Computed values

* orthorhombic TaCo5 intermetallic in #65: PBEsol incompressibility 247 GPa
* orthorhombic HfZr3Au4Al4 intermetallic in #44: PBEsol (remark: doubtful: it relaxed to a cell whose proportions differ from the given one's by over 8%) incompressibility 114 GPa
* orthorhombic VRu3 intermetallic in #25: PBEsol incompressibility 306 GPa
* Zn9Al2Ga in P-1: PET-OMat-S (machine-learned potential) incompressibility 61 GPa